- FeIr2 (C2/m, No. 12): r2SCAN resistivity times mean free path along worst axis 29.7 ×10⁻¹⁶ Ω m²
- Se (selenium) (C2/c, No. 15): r²SCAN+rVV10 electron density of states mass 0.37 m_e, effective density of conduction states at 300 K 5.6e+18 per cm³, distance to the next conduction band 0.69 eV, hole mass 0.31 m_e, hole density of states mass 0.97 m_e, effective density of valence states at 300 K 2.4e+19 per cm³; vs measured: Se (trigonal, P3121): hole mass 1.4 m_e (density-of-states)
- Y6SnP2Te3 (C2/m, No. 12): r²SCAN+rVV10 field gradient Vzz (Sn) 1.27 ×10²¹ V/m², field gradient's asymmetry (Sn) 0.86, field gradient Vzz (P) -0.60 ×10²¹ V/m², field gradient's asymmetry (P) 0.29
- MnVF6 (P-1): HSE06 theoretical band gap 2.2 eV
- Sc3Pd4In4 (Immm): r2SCAN electrons per atom (filled shells, Sc 3d) 1.7, band centre from the Fermi level (filled shells, Sc 3d) -2.09 eV, electrons per atom (filled shells, Pd 4d) 9.3, band centre from the Fermi level (filled shells, Pd 4d) -3.48 eV, electrons per atom (filled shells, In 5s) 1.2, band centre from the Fermi level (filled shells, In 5s) -5.85 eV
- Hf3PdCu2Al3 (P-62m, No. 189): r2SCAN states at the Fermi level per eV per atom of its element (Hf 5d) 0.67, states at the Fermi level per eV per atom of its element (Pd 4d) 0.10, states at the Fermi level per eV per atom of its element (Cu 3d) 0.14, states at the Fermi level per eV per atom of its element (Al 3p) 0.21
- VMnCoGe (F-43m, No. 216): r2SCAN net magnetic moment 0.0 μB/atom
- LiNp2Cl11 (Ibam): r²SCAN+rVV10 formation energy -1.8 eV/atom
- V4Mn3Fe (Pmmm, No. 47): r2SCAN elastic constant (C11) 202 GPa, elastic constant (C12) 40.9 GPa, elastic constant (C13) 43.9 GPa, elastic constant (C22) 218 GPa, elastic constant (C23) 41.0 GPa, elastic constant (C33) 216 GPa
- Lu4B3C4 (P-1, No. 2): r2SCAN resistivity times mean free path along worst axis 64.0 ×10⁻¹⁶ Ω m²
- ZrTiMnIr (F-43m): r2SCAN shear modulus 90.4 GPa, Young's modulus 236 GPa, Poisson ratio 0.31, density 10.4 g/cm³, hydrostatic bulk modulus 202 GPa, universal anisotropy index 0.42
- Ba3InGe (Fmmm, No. 69): r2SCAN volume 39 Å³/atom